{"compound": "gaseous SiF4", "system": "name: silicon tetrafluoride", "method": "binary-encounter-Bethe (BEB) theory on Hartree-Fock orbitals with an ωB97M-V threshold", "remark": "not checked against measurements; its ionization threshold is unsure", "20 eV total electron ionisation (EI) cross-section [Å²]": 0.329, "30 eV total electron ionisation (EI) cross-section [Å²]": 2.06, "50 eV total electron ionisation (EI) cross-section [Å²]": 4.21, "70 eV total electron ionisation (EI) cross-section [Å²]": 5.23, "100 eV total electron ionisation (EI) cross-section [Å²]": 5.78, "200 eV total electron ionisation (EI) cross-section [Å²]": 5.49}
{"compound": "gaseous HfF4", "system": "name: hafnium tetrafluoride", "method": "binary-encounter-Bethe (BEB) theory on Hartree-Fock orbitals with an ωB97M-V threshold", "remark": "not checked against measurements; its ionization threshold is unsure; Hartree-Fock's electronic state may differ from DFT's", "20 eV total electron ionisation (EI) cross-section [Å²]": 0.669, "30 eV total electron ionisation (EI) cross-section [Å²]": 2.83, "50 eV total electron ionisation (EI) cross-section [Å²]": 5.20, "70 eV total electron ionisation (EI) cross-section [Å²]": 6.36, "100 eV total electron ionisation (EI) cross-section [Å²]": 6.99, "200 eV total electron ionisation (EI) cross-section [Å²]": 6.61}
{"compound": "gaseous TeF6", "system": "name: tellurium hexafluoride", "method": "binary-encounter-Bethe (BEB) theory on Hartree-Fock orbitals with an ωB97M-V threshold", "remark": "not checked against measurements; its ionization threshold is unsure", "20 eV total electron ionisation (EI) cross-section [Å²]": 0.371, "30 eV total electron ionisation (EI) cross-section [Å²]": 2.78, "50 eV total electron ionisation (EI) cross-section [Å²]": 5.91, "70 eV total electron ionisation (EI) cross-section [Å²]": 7.43, "100 eV total electron ionisation (EI) cross-section [Å²]": 8.28, "200 eV total electron ionisation (EI) cross-section [Å²]": 7.93}
{"compound": "gaseous BF3", "system": "name: boron trifluoride", "method": "binary-encounter-Bethe (BEB) theory on Hartree-Fock orbitals with an ωB97M-V threshold", "remark": "not checked against measurements; its ionization threshold is unsure", "20 eV total electron ionisation (EI) cross-section [Å²]": 0.177, "30 eV total electron ionisation (EI) cross-section [Å²]": 1.36, "50 eV total electron ionisation (EI) cross-section [Å²]": 2.92, "70 eV total electron ionisation (EI) cross-section [Å²]": 3.67, "100 eV total electron ionisation (EI) cross-section [Å²]": 4.10, "200 eV total electron ionisation (EI) cross-section [Å²]": 3.93}